Simulation summary

La2CoCuO6 (#148) by PET-OMat-S (machine-learned potential) → elastic constant C44 57.20 GPa, Poisson's ratio (Hill average) 0.323, longitudinal speed of sound in a polycrystal 5.602 km/s, transverse speed of sound in a polycrystal 2.862 km/s, elastic Debye temperature 420.3 K